r²SCAN+rVV10 gives initially bare Si₀.₅Ge₀.₅(100)-p(2×2) with buckled dimers after adsorption of 13.1 H per nm² (surface unit cell of 1.23 nm²) (remark: a rebuilt layer, which a real surface needn't reach; one random arrangement of the alloy) a mean Bader charge before the modification (surface Si bonded to 1 H of the added atoms) of 0.18 e, a mean Bader charge after the modification (surface Si bonded to 1 H of the added atoms) of 0.92 e, a mean length of the intact back bonds to Ge, Si before the modification (surface Si bonded to 1 H of the added atoms) of 2.418 Å and a mean length of the intact back bonds to Ge, Si after the modification (surface Si bonded to 1 H of the added atoms) of 2.386 Å. r²SCAN+rVV10 gives initially bare α-Al2O3(1-102), after adsorbing 0.8 HBr per nm² (1.22 nm² cell) a mean Bader charge before the modification (surface Al bonded to 1 Br of the added atoms) of 2.58 e, a mean Bader charge after the modification (surface Al bonded to 1 Br of the added atoms) of 2.57 e, a mean length of the intact back bonds to O before the modification (surface Al bonded to 1 Br of the added atoms) of 1.869 Å and a mean length of the intact back bonds to O after the modification (surface Al bonded to 1 Br of the added atoms) of 1.978 Å. r²SCAN+rVV10 predicts that 4H polytype SiC(112̄0), adsorbed O coverage 0.9 nm⁻² on the initially clean surface (surface unit cell of 1.07 nm²) (remark: a rebuilt layer, which a real surface needn't reach; this coverage is unstable against its neighbours, or a lower structure was missed) has a mean Bader charge before the modification (surface Si bonded to 1 O of the added atoms) of 2.84 e, a mean Bader charge after the modification (surface Si bonded to 1 O of the added atoms) of 2.98 e, a mean length of the intact back bonds to C before the modification (surface Si bonded to 1 O of the added atoms) of 1.840 Å and a mean length of the intact back bonds to C after the modification (surface Si bonded to 1 O of the added atoms) of 1.882 Å. r²SCAN+rVV10 predicts that the clean InP(110) surface after uptake of 2.7 Br atoms/nm² (surface unit cell of 1.47 nm²) (remark: a rebuilt layer, which a real surface needn't reach) has a mean Bader charge before the modification (surface In bonded to 1 Br of the added atoms) of 0.90 e, a mean Bader charge after the modification (surface In bonded to 1 Br of the added atoms) of 1.01 e, a mean length of the intact back bonds to P before the modification (surface In bonded to 1 Br of the added atoms) of 2.538 Å and a mean length of the intact back bonds to P after the modification (surface In bonded to 1 Br of the added atoms) of 2.531 Å.